Simulation summary

## AlH2I adsorbed on Al-terminated γ-TiAl(110)
detailed balance with unit sticking on RPBE//rev-vdW-DF2 results
remark: the same calculation in rev-vdW-DF2 missed its lab check on binding energies; a bond is so stretched that an adsorbate may be little more than its pieces
desorption rate constant at 200 °C, log10(k/s⁻¹): 0.6
desorption rate constant at 300 °C, log10(k/s⁻¹): 3.5
desorption rate constant at 400 °C, log10(k/s⁻¹): 5.5

## CH3Cl adsorbed on Rh(211)
detailed balance with unit sticking on r2SCAN+rVV10//rev-vdW-DF2 results
remark: the same calculation in rev-vdW-DF2 missed its lab check on binding energies; the slab's lower magnetic state isn't used
desorption rate constant at 200 °C, log10(k/s⁻¹): 4.5
desorption rate constant at 300 °C, log10(k/s⁻¹): 6.3
desorption rate constant at 400 °C, log10(k/s⁻¹): 7.5

## AlH2Cl adsorbed on θ-CuAl2(001) with Al termination
detailed balance with unit sticking on r2SCAN+rVV10//rev-vdW-DF2 results
remark: the same calculation in rev-vdW-DF2 missed its lab check on binding energies
desorption rate constant at 200 °C, log10(k/s⁻¹): -4.4
desorption rate constant at 300 °C, log10(k/s⁻¹): -0.8
desorption rate constant at 400 °C, log10(k/s⁻¹): 1.8

## AlCl3 on Ir(111)
detailed balance with unit sticking on rev-vdW-DF2 results
remark: this method missed its lab check on binding energies
desorption rate constant at 200 °C, log10(k/s⁻¹): -4.4
desorption rate constant at 300 °C, log10(k/s⁻¹): -0.8
desorption rate constant at 400 °C, log10(k/s⁻¹): 1.7

## Al(N(CH3)2)2(EtCp) adsorbed on Al/Ir-terminated IrAl(110)
detailed balance with unit sticking on optB88-vdW//rev-vdW-DF2 results
remark: the same calculation in rev-vdW-DF2 missed its lab check on binding energies
desorption rate constant at 200 °C, log10(k/s⁻¹): -13.8
desorption rate constant at 300 °C, log10(k/s⁻¹): -7.6
desorption rate constant at 400 °C, log10(k/s⁻¹): -3.3

## CH3 adsorbed on the N/Ti-terminated TiN(100) surface
detailed balance with unit sticking on r2SCAN+rVV10//rev-vdW-DF2 results
remark: the same calculation in rev-vdW-DF2 missed its lab check on binding energies
desorption rate constant at 200 °C, log10(k/s⁻¹): -3.3
desorption rate constant at 300 °C, log10(k/s⁻¹): -0.1
desorption rate constant at 400 °C, log10(k/s⁻¹): 2.2

## MoF4 on the Mo/Si-terminated (110) surface of tetragonal MoSi2
detailed balance with unit sticking on rev-vdW-DF2 results
remark: this method missed its lab check on binding energies
desorption rate constant at 200 °C, log10(k/s⁻¹): -23.2
desorption rate constant at 300 °C, log10(k/s⁻¹): -15.9
desorption rate constant at 400 °C, log10(k/s⁻¹): -10.8

## cyclo[CH2CH2CH2CHCH] adsorbed on Ru(0001)
detailed balance with unit sticking on rev-vdW-DF2 results
remark: this method missed its lab check on binding energies
desorption rate constant at 200 °C, log10(k/s⁻¹): 1.3
desorption rate constant at 300 °C, log10(k/s⁻¹): 4.2
desorption rate constant at 400 °C, log10(k/s⁻¹): 6.2

## MoCl3 on Mo(111)
detailed balance with unit sticking on rev-vdW-DF2 results
remark: this method missed its lab check on binding energies; some starts fell apart, so it may be short-lived
desorption rate constant at 200 °C, log10(k/s⁻¹): -57.5
desorption rate constant at 300 °C, log10(k/s⁻¹): -44.3
desorption rate constant at 400 °C, log10(k/s⁻¹): -35.1

## SiH3F/PtSi(011), Si-terminated, axes b < a < c
detailed balance with unit sticking on r2SCAN+rVV10//rev-vdW-DF2 results
remark: the same calculation in rev-vdW-DF2 missed its lab check on binding energies
desorption rate constant at 200 °C, log10(k/s⁻¹): 12.2
desorption rate constant at 300 °C, log10(k/s⁻¹): 12.5
desorption rate constant at 400 °C, log10(k/s⁻¹): 12.7

## TiF4 adsorbed on Si/Ti-terminated C54-TiSi2(131) (axes a < b < c)
detailed balance with unit sticking on RPBE//rev-vdW-DF2 results
remark: the same calculation in rev-vdW-DF2 missed its lab check on binding energies; some starts fell apart, so it may be short-lived
desorption rate constant at 200 °C, log10(k/s⁻¹): 0.4
desorption rate constant at 300 °C, log10(k/s⁻¹): 3.1
desorption rate constant at 400 °C, log10(k/s⁻¹): 5.1

## BH2N(C(CH3)(NCH3))(CH3) adsorbed on Cu(111)
detailed balance with unit sticking on r2SCAN+rVV10//rev-vdW-DF2 results
remark: the same calculation in rev-vdW-DF2 missed its lab check on binding energies
desorption rate constant at 200 °C, log10(k/s⁻¹): 1.1
desorption rate constant at 300 °C, log10(k/s⁻¹): 4.3
desorption rate constant at 400 °C, log10(k/s⁻¹): 6.4